DFT results

Crystal, Symmetry, System, Theory, Remark, Result
1T-VSe2, "P-3m1, #164", "Sn atom occupying a Se lattice site (Sn_Se), substituted fraction x = 1/18", r2SCAN+D3(BJ), -, density of states within about 0.4 eV of the Fermi level 0.563 states/eV per atom; spin polarisation near the Fermi level 79.93 %; net spin moment of the cell 12.96 μB; largest spin moment on one atom 1.651 μB
Sn5STe4, R-3m, -, PET-MAD-S 1.6 (machine-learned potential), -, shear modulus (Hill average) 21.36 GPa; Young's modulus (Hill average) 54.47 GPa; elastic constant C11 67.56 GPa; elastic constant C12 23.23 GPa; elastic constant C13 31.19 GPa; elastic constant C33 56.68 GPa
V3W4C2N5, P3m1, "Si substituting for C (site 1 of 2), 16.7% Si", r2SCAN, -, density of states within about 0.4 eV of the Fermi level 0.304 states/eV per atom
Cu2Al3, "P-3m1, #164", -, AM05, -, density of states within about 0.4 eV of the Fermi level 0.258 states/eV per atom
BaIn4Ge2, "P42/mnm, #136", "(001) surface, film 11.2 angstroms in thickness", r2SCAN, -, work function 3.80 eV
KZnP, "P63/mmc, #194", "(11-20) surface, film 6.1 angstroms in thickness", PBEsol, -, ionization potential 4.01 eV
Mn2ZrGe2, "I4/mmm, #139", "(100) surface, film 3.8 angstroms in thickness", r2SCAN, -, surface energy 1.51 J/m2
CaPtPdIn, F-43m, "Cd substituting for Ca, 1 in 8", PBEsol, -, density of states within about 0.4 eV of the Fermi level 0.441 states/eV per atom
Rb2MgCl2Br2, "I4/mmm, #139", -, PBEsol, -, elastic Debye temperature 182.4 K
Hf5Te4, "I4/m, #87", "(101) surface, film 7.0 angstroms in thickness", HSEsol, -, work function 3.90 eV
Li2YLuF8, "I-4, #82", -, PBEsol, -, transverse speed of sound in a polycrystal 2.551 km/s; elastic Debye temperature 375.8 K
BaMnCO3F2, "P63/m, #176", "Sr atom occupying a Ba lattice site (Sr_Ba), substituted fraction x = 1/6", PBEsol+DMFT, -, largest lasting moment of a d shell in the paramagnet 4.879 μB; largest instantaneous moment of a d shell 4.891 μB
CaMnF6, "C2/m, #12", "(010) surface, film 5.7 angstroms in thickness", r2SCAN+rVV10, doubtful: the result may have an error that comes from the set-up or the analysis, largest spin moment on one atom 2.488 μB
ScCoGe, "P-62m, #189", "(10-10) surface, film 16.5 angstroms in thickness", PBEsol, -, work function 3.66 eV
Sc5Si6, "P2/m, #10", -, r2SCAN+D3(BJ), -, density of states within about 0.4 eV of the Fermi level 0.408 states/eV per atom
cinnabar-type HgSe, "P3221, #154", "Sn atom occupying a Se lattice site (Sn_Se), substituted fraction x = 1/12", LDA, doubtful: it includes the strain energy of another functional's geometry, substitution energy 1.14 eV